| formula | theory | remark | reaction energy with each species adsorbed separately [eV] |
|---|---|---|---|
| SiH2I2_ad → SiH2I_ad + I_ad on PtSi (011) (Si-terminated, axes b < a < c) | optB88-vdW//rev-vdW-DF2 | not checked against measurements | -1.43 |
| cleavage of hydrogen from surface-bound CH2OH, with CHOH and H both staying adsorbed, on NbSi2(10-12) terminated by silicon | RPBE//rev-vdW-DF2 | not checked against measurements; the surface itself rearranges | 0.46 |